reactant complex of the gas-phase protolysis MoCp2Cl2 + N2H4 → Mo(NH2NH)CpCl2 + CpH, 2S+1 = 1 | ωB97X-D3(BJ) | hydrogen–carbon distance for the bond that the reaction forms: 3.00 Å | Mayer bond order of the H–C bond formed in the reaction: 0.00
transition state for the gas-phase protolysis reaction Sn(CH3)2(NH2)2 + NH3 → Sn(CH3)(NH2)3 + CH4, on the singlet surface | ωB97X-D3(BJ) | r(H–C) for the bond being formed: 1.53 Å | MBO(H···C) for the bond being formed: 0.45
transition state for the gas-phase protolysis reaction SiH3CH3 + H2 → SiH4 + CH4, on the singlet surface | ωB97X-D3(BJ) | r(H–C) for the bond being formed: 1.35 Å | MBO(H···C) for the bond being formed: 0.37
product complex of the gas-phase protolysis Co(EtCp)2 + CH3OH → Co(CH3O)(EtCp) + EtCpH, doublet; EtCpH: 1-ethylcyclopentadiene | ωB97X-D3(BJ) | hydrogen–carbon distance for the bond that the reaction forms: 1.10 Å | Mayer bond order of the H–C bond formed in the reaction: 0.91
transition state of the gas-phase protolysis Rh(EtCp)(cod) + CH3OH → Rh(CH3O)(cod) + EtCpH, singlet path; EtCpH: 1-ethylcyclopentadiene, cod: 1,5-cyclooctadiene | ωB97X-D3(BJ) | r(H–C) for the bond being formed: 1.25 Å | MBO(H···C) for the bond being formed: 0.63